Calculated properties

Q: What does RPBE//rev-vdW-DF2 give for Ir(CH3C(O)CC(CH3)O)(CO)2(a) → Ir(CO)2(a) + CH3C(O)CC(CH3)O(a) on iridium (211)?
A: The forward activation barrier from the adsorbed reactant is 0.31 eV.

Task: estimate the scalar-relativistic LDA result for the magnesium–zirconium neutral-atom pair in isolation (lowest electronic state found, head-on collision, by centre-of-mass energy) (remark: not checked against measurements).
Answer: distance of closest approach r_0 at E = 1 eV 2.106 Å, distance of closest approach r_0 at E = 3 eV 1.905 Å, distance of closest approach r_0 at E = 10 eV 1.581 Å, distance of closest approach r_0 at E = 30 eV 1.296 Å, distance of closest approach r_0 at E = 100 eV 0.986 Å and distance of closest approach r_0 at E = 300 eV 0.715 Å

Task: estimate the r2SCAN+rVV10 result for a surface Zn atom (bonded to 3 O, and to N of the adsorbate; 1.4 Å below the adsorbate-free surface's top heavy atom) beside intact adsorbed Ta(NMe2)5 on bare amorphous InGaZnO4 (coverage 0.86 per nm²) (remark: one small patch, and a learned potential made the glass; partly dissociated, with a bond stretched by over 18%; at best metastable, as a reacted form is lower; a bond of the surface opens).
Answer: smallest bond length d(Zn–O) 1.95 Å, largest bond length d(Zn–O) 2.12 Å and surface–adsorbate Zn–N bond length 1.99 Å

Q: What does harmonic transition-state theory on RPBE//rev-vdW-DF2 give for Si3H8(ads) → SiH3SiH2SiH2(ads) + H(ads) on Si-terminated tetragonal WSi2(112)?
A: The log10 k_b (s⁻¹ per site, unit coverages) at 300 °C is -1.3 and the log10 of the reactive sticking probability at 300 °C is -10.7.

Task: estimate the r2SCAN+rVV10//rev-vdW-DF2 result for the adsorbed-state dissociation Ni(CH3N(CH2)CH2CH2N(CH3)CH3)Cl2* → NiCl2* + CH3N(CH2)CH2CH2N(CH3)CH3* on NiSi(111) terminated by both Ni and Si (remark: this method puts whole depositions too far uphill).
Answer: ΔE_rxn (species adsorbed separately) -0.31 eV

Task: estimate the ωB97M(2)//PBE0-D3(BJ) result for the gas-phase reaction BMe(OMe)2 → BMe(OMe) + OMe (remark: not checked against measurements).
Answer: bond dissociation enthalpy at 298 K 562.0 kJ/mol

Q: What does TASK on r2SCAN geometries give for the inversion boundary (IDB* model) with (11-20) boundary plane in boron nitride (BN) (space group No. 186) (repeated every 30 Å) (remark: not checked against measurements)?
A: The calculated E_g without the fault is 6.301 eV.

Task: estimate the HSE06 on r2SCAN geometries result for an O atom (bonded to 3 Ga; 3.27 Å from the defect) at an O vacancy (charge 0; the missing O was bonded to 3 Ga; nearest metals Ga at 1.6 Å, Ga at 1.6 Å, Ga at 2.3 Å, Ga at 3.3 Å and Ga at 3.7 Å) in amorphous ternary oxide containing gallium and zinc in a mole ratio of 5 to 1 (remark: such values missed their lab check; a learned potential made the glass).
Answer: ¹⁷O C_Q 6.30 MHz